Computed values

compound & space group & theory & bulk modulus K [GPa] \\
\hline
tetragonal EuIrAl3 & I4mm & DFT-r2SCAN & 87 \\
hexagonal Tb3V2B10 & P6/mmm & DFT-PBE & 201 \\
tetragonal BaNiGe3 & I4mm & DFT-r2SCAN & 77 \\
GdMg5Bi4 & P-3m1 & r2SCAN+rVV10 & 44 \\
monoclinic PdAlS2 & P21/m & DFT-r2SCAN & 86 \\
trigonal LaZn2As2 & P-3m1 & DFT-r2SCAN & 74 \\
monoclinic Ba(N3)Cl & P21/m & r2SCAN+rVV10 & 42 \\
monoclinic TlUO3Cl & P21/m & DFT-r2SCAN & 30 \\
monoclinic In2Po2Te & Cc & r2SCAN+rVV10 & 24 \\
trigonal Li2RuZn3 & P-3m1 & DFT-r2SCAN & 87 \\
rhombohedral RbPbY4Te4 & R-3m & DFT-r2SCAN & 43 \\
tetragonal VRuPt & I41/amd & DFT-r2SCAN & 260 \\
cubic Cs2PoTeO6 & Fm-3m & r2SCAN+rVV10 & 134 \\
monoclinic Pt4B3 & C2/m & DFT-r2SCAN & 260 \\
B2 CoBe & - & DFT-PBE & 200 \\
Mg2In2O5 & Cmcm & DFT-r2SCAN & 163 \\